DFT results

At the PBEsol level, rhombohedral Ga7P4As3 (#146) shows a B0 of 78 GPa.

At the PBE level, orthorhombic Ca3SiO (#74) shows a maximum first-shell bond length around calcium of 2.380 Å.

According to rVV10, rhombohedral Ag2Bi2PNCl2 (#160) (at 1.5 GPa) has a density of states within about 0.2 eV of the Fermi energy of 0.392 states/eV per atom.

At the SevenNet-l3i5 (machine-learned potential) level, PtPdGe (P-62m) shows a lowest zone-center optical phonon frequency (negative if imaginary) of 50.42 cm⁻¹.